First-principles data

Calculations on ReCoSi2 (space group P2_1) with MACE-MPA-0 (machine-learned potential) yield a frequency of the lowest Γ-point optical mode (negative values denote imaginary frequencies) of 116.2 cm^-1.

Calculations on the (11-20) δ1-MoN surface (5.7 Å thick film) with DFT-r2SCAN yield a DOS near EF (about ±0.2 eV) of 0.350 states/eV per atom.

With DFT-PBE, we obtain for the (10-10) CoNi2Si6 surface (space group P-3m1) (6.6 Å thick film) a mean nearest-neighbour distance of 2.301 Å, a slab thickness d between the centres of the outermost atoms of 5.390 Å and a separation of the closest pair of atoms of 2.247 Å.

Calculations on Sb_{Sn} (site 1 of 3) in Au2CuSn3 (space group P-3m1) (5.56% Sb-doped) with DFT-PBE yield a cell parameter a of 4.343 Å, a unit-cell parameter c of 16.38 Å, an average of the 6 shortest interatomic distances from the doping site of 2.839 Å and a volume change per atom of 0.103 %.